First-principles data

ZrTaCu2 (space group P-6m2); r2SCAN meta-GGA; mean density of states in a window of roughly ±0.2 eV centred on E_F 0.573 states/eV per atom; Drude ħω_p (rms average over x, y and z) 4.156 eV; ω_p (basal plane) 4.381 eV; ħω_p,c 3.664 eV; ρ_0λ averaged over transport directions 15.51 10⁻¹⁶ Ω m²; ρ_0λ within the basal plane 13.84 10⁻¹⁶ Ω m²
LaAl2As2 (space group P-3m1); r2SCAN meta-GGA; mean density of states in a window of roughly ±0.2 eV centred on E_F 0.578 states/eV per atom; Drude ħω_p (rms average over x, y and z) 4.964 eV; ω_p (basal plane) 5.295 eV; ħω_p,c 4.224 eV; ρ_0λ averaged over transport directions 12.47 10⁻¹⁶ Ω m²; ρ_0λ within the basal plane 10.89 10⁻¹⁶ Ω m²